Simulation summary

zinc telluride, (V_Te–Al_Zn) defect complex, charge +1, Cs symmetry, local vibrational mode: the highest of 4
functional: r2SCAN
remark: the structure may be metastable in r2SCAN
share of the mode's kinetic energy (on the defect's Al): 0.82
share of the mode's kinetic energy (on a Zn 2.60 Å from the defect's Al): 0.13
angle of the motion from a ⟨110⟩ direction (for the defect's Al): 5 degrees

2H-moly disulfide (space group P6₃/mmc, #194), (N_S–F_S) defect complex, 2H polytype, at the measured lattice, charge 0, C3v symmetry, local vibrational mode: the 3rd highest of 3, mostly of atoms other than the defect's N and F, in a phonon gap
functional: r2SCAN
share of the mode's kinetic energy (on a Mo 1.97 Å from the defect's N, the highest in share of 3 such): 0.20
share of the mode's kinetic energy (on a Mo 1.97 Å from the defect's N, the 2nd highest in share of 3 such): 0.19
share of the mode's kinetic energy (on a Mo 1.97 Å from the defect's N, the 3rd highest in share of 3 such): 0.18
share of the mode's kinetic energy (on the defect's N): 0.05
share of the mode's kinetic energy (on the defect's F): 0.02

gallium mononitride, (Beᵢ–B_Ga) defect complex, charge 0, C1 but nearly Cs symmetry, local vibrational mode: the 6th highest of 13, mostly of atoms other than the defect's B and Be
functional: r2SCAN
remark: may lie within the host's longitudinal optical band
share of the mode's kinetic energy (on an N 1.43 Å from the defect's B): 0.42
share of the mode's kinetic energy (on an N 1.52 Å from the defect's B, the higher in share of 2 such): 0.21
share of the mode's kinetic energy (on an N 1.52 Å from the defect's B, the lower in share of 2 such): 0.21
share of the mode's kinetic energy (on the defect's B): 0.04

indium monophosphide, (Hᵢ–P_In) defect complex, charge +1, C3v symmetry, local vibrational mode: the 9th highest of 9 found about its light atoms, 2-fold degenerate, in a phonon gap
functional: r2SCAN
remark: further local modes may be missing
share of the mode's kinetic energy (on the defect's P): 0.22
share of the mode's kinetic energy (on a P 2.27 Å from the defect's P, the highest in share of 3 such): 0.09
share of the mode's kinetic energy (on a P 2.27 Å from the defect's P, the 2nd highest in share of 3 such): 0.09
share of the mode's kinetic energy (on a P 2.27 Å from the defect's P, the 3rd highest in share of 3 such): 0.09
share of the mode's kinetic energy (on a nearby In, the highest in share of 4 such): 0.04
share of the mode's kinetic energy (on a nearby In, the 2nd highest in share of 4 such): 0.04